DFT results

HSE06 gives tetragonal Pd2CuSn (No. 123) an electronic density of states near the Fermi level (within about 0.4 eV) of 0.337 states/eV per atom.

PBEsol predicts that Ta3Nb4C7 (R-3m) has an electronic density of states near the Fermi level (within about 0.4 eV) of 0.335 states/eV per atom.

PBEsol predicts that ScAg8Zn2 (C2/m) has an electronic density of states near the Fermi level (within about 0.4 eV) of 0.296 states/eV per atom, an arithmetic mean of the Voigt and Reuss shear moduli of 35.87 GPa, a polycrystalline Young's modulus (Hill) of 97.29 GPa, a polycrystalline Poisson's ratio ν (Hill average) of 0.356, a longitudinal sound velocity vl (polycrystalline) of 4.102 km/s and a vt (polycrystal) of 1.939 km/s.

r²SCAN+D3(BJ) gives N_S (site 4 of 4) in trigonal Ta2CuS4 (No. 156) (1 in 16) an electronic density of states near the Fermi level (within about 0.4 eV) of 0.362 states/eV per atom.

TASK gives tetragonal MgTi2Pd9 (No. 123) an electronic density of states near the Fermi level (within about 0.4 eV) of 0.525 states/eV per atom.

r²SCAN predicts that V_Li^{0} in rhombohedral KLi6IrO6 (No. 166) (28-atom cell) has an electronic density of states near the Fermi level (within about 0.4 eV) of 0.173 states/eV per atom, a spin polarization near EF of -94.09 %, a net spin magnetic moment per cell of 5 μB and a largest local magnetic moment (spin contribution) of 1.275 μB.

HSE06 predicts that Hf_Ir^{0} in cubic HfZrMoIr (No. 216) (32-atom cell) has an electronic density of states near the Fermi level (within about 0.4 eV) of 0.457 states/eV per atom.

PBEsol predicts that a neutral Au vacancy (9-fold site) in Ca3Au4Ge2 (C2/m) (36-atom cell) has an electronic density of states near the Fermi level (within about 0.4 eV) of 0.444 states/eV per atom.

MS1 gives S_Se^{0} in trigonal NbSnS2Se2 (No. 164) (24-atom cell) an electronic density of states near the Fermi level (within about 0.4 eV) of 0.294 states/eV per atom.

r²SCAN gives tetragonal AgCuZnGeTe4 (No. 82) an electronic density of states near the Fermi level (within about 0.4 eV) of 0.140 states/eV per atom.

LDA gives Cu_Ag in cubic TaCo4Ag (No. 216) (1 in 4) an electronic density of states near the Fermi level (within about 0.4 eV) of 1.451 states/eV per atom, a spin polarization near EF of -24.05 % and a largest local magnetic moment (spin contribution) of 0.513 μB.

PBEsol gives Se substituting for Te in ZrInTe (P4/nmm) (1 in 8) an electronic density of states near the Fermi level (within about 0.4 eV) of 0.540 states/eV per atom.

AM05 predicts that HfZr15S8 (P3m1) has an electronic density of states near the Fermi level (within about 0.4 eV) of 0.578 states/eV per atom.

r²SCAN gives In_Ir in post-perovskite calcium iridate (1 in 6) an electronic density of states near the Fermi level (within about 0.4 eV) of 0.499 states/eV per atom.

PBEsol predicts that orthorhombic Cu21Si2Ge (No. 71) has an electronic density of states near the Fermi level (within about 0.4 eV) of 0.290 states/eV per atom, an arithmetic mean of the Voigt and Reuss shear moduli of 55.66 GPa, a polycrystalline Young's modulus (Hill) of 150.3 GPa, a highest phonon frequency at q = 0 for the cell used in the calculation of 286.1 cm^-1, an energy of mixing ΔE_mix (reference states: Cu7Si and Cu7Ge, both in space group Fm-3m) of -0.610 meV atom⁻¹ and a polycrystalline Poisson's ratio ν (Hill average) of 0.350.

SCAN predicts that tetragonal CuO (cupric oxide) (No. 131) has an electronic density of states near the Fermi level (within about 0.4 eV) of 0.558 states/eV per atom.